{"formula": "Fe5PtPdNi", "sg": "Immm", "xc": "MACE-MPA-0 (machine-learned potential)", "transverse speed of sound in a polycrystal [km/s]": 2.413, "elastic Debye temperature [K]": 343.6}
{"formula": "Fe6BGe2", "sg": "P-62m", "xc": "PBEsol", "transverse speed of sound in a polycrystal [km/s]": 3.281, "elastic Debye temperature [K]": 491.2}
{"formula": "Mg2CuGaSe4", "sg": "Ama2", "xc": "PET-MAD-S 1.6 (machine-learned potential)", "transverse speed of sound in a polycrystal [km/s]": 2.251, "elastic Debye temperature [K]": 259.8}
{"formula": "scandium orthoaluminate", "sg": "P2_1/m", "measured": "ScAlO3 (Pnma): transverse speed of sound = 4.86 km/s (polycrystal, bulk density 4.15 g/cm3)", "xc": "GAM", "transverse speed of sound in a polycrystal [km/s]": 4.766, "elastic Debye temperature [K]": 686.1}
{"formula": "Ca2BiNbO6", "sg": "C2/m", "xc": "r²SCAN", "transverse speed of sound in a polycrystal [km/s]": 3.112, "elastic Debye temperature [K]": 431.4}
{"formula": "IrPTe", "sg": "Pmn2_1", "xc": "r²SCAN", "transverse speed of sound in a polycrystal [km/s]": 3.113, "elastic Debye temperature [K]": 383.5}
{"formula": "Ti5Cu4Al", "sg": "P4/mmm", "case": "in the Ti5Ru4Al lattice", "xc": "PBEsol", "transverse speed of sound in a polycrystal [km/s]": 2.463, "elastic Debye temperature [K]": 340.0}
{"formula": "Sc2TaCo", "sg": "Imm2", "xc": "HSE06", "transverse speed of sound in a polycrystal [km/s]": 2.997, "elastic Debye temperature [K]": 376.6}
{"formula": "TiFeIr6", "sg": "P-6m2", "xc": "r²SCAN", "remark": "not the ground state", "transverse speed of sound in a polycrystal [km/s]": 2.879, "elastic Debye temperature [K]": 396.2}
{"formula": "Li2TlGaSe4", "sg": "Ama2", "xc": "PET-OMAD-S (machine-learned potential)", "transverse speed of sound in a polycrystal [km/s]": 1.626, "elastic Debye temperature [K]": 185.8}
{"formula": "Cu2InBSe4", "sg": "Aem2", "xc": "PET-OMat-S (machine-learned potential)", "transverse speed of sound in a polycrystal [km/s]": 2.171, "elastic Debye temperature [K]": 261.5}
{"formula": "Zr3RuZn2", "sg": "I4/mmm", "case": "ordered, space group I4/mmm, 67% unlike pairs", "xc": "MACE-MPA-0 (machine-learned potential)", "transverse speed of sound in a polycrystal [km/s]": 2.053, "elastic Debye temperature [K]": 262.4}